Q: What does r2SCAN+rVV10 give for the ligand transfer O* + MoF6 → O-MoF5* + F*, which hands F to a top Y atom (originally bonded to 5 O) on clean Y$_2$O$_3$(111) slab with the bixbyite structure (A = 1.94 nm² per surface cell)?
A: The r(F-Y) at the TS, bond formed is 2.28 angstrom, the r(Mo-O) at the TS, bond formed is 1.73 angstrom, the Mo-F separation at the saddle point (bond broken in the reaction) is 2.74 angstrom and the lower bound on ν‡, the imaginary frequency at the saddle point is 91 cm^-1.